MgLaCuGa2 [I-4m2, tetragonal]
functional: DFT-PBEsol
electronic density of states near the Fermi level (within about 0.2 eV): 0.480 states/eV per atom
G_Hill: 42.29 GPa
Hill-averaged Young's modulus: 106.5 GPa
elastic stiffness coefficient c11: 125.3 GPa
elastic stiffness coefficient c12: 44.61 GPa
elastic stiffness coefficient c13: 54.99 GPa

HfSeTe [Cm, monoclinic]
functional: r2SCAN+D3(BJ)
remark: doubtful: the gap is so narrow that the bands may be crossed or inverted
computed lowest direct band-gap energy E_dir: 0.214 eV

HfWN [P3m1, trigonal], neutral W_{Hf}, 27-atom cell, chemical potentials of the pure elements
functional: DFT-HSE06
remark: doubtful: it includes the strain energy of another functional's geometry
formation energy: 2.36 eV

ordered YAs0.75Sb0.25 [Cmmm, orthorhombic], neutral V_{As} (site 1 of 2), 32-atom cell, chemical potentials of the pure elements
functional: DFT-r2SCAN
formation energy: 3.97 eV